Calculated properties

SiO₂ (amorphous, low density), one HF molecule, transition state at a single cell's bottleneck: centre to nearest atom of the empty glass 2.77 Å, ring composition 11 Si and 11 O, shortest guest–glass separation H···O 1.93 Å / r²SCAN+rVV10 (remark: the glass is a bond-switching model; one of the path's saddles is unconfirmed, so the barrier may be too low; a lower path may be missing) / Bader charge of the molecule -0.02 e / bond length in the molecule 0.938 Å / largest displacement of an atom of the glass 0.04 Å / strain energy of the glass 0.02 eV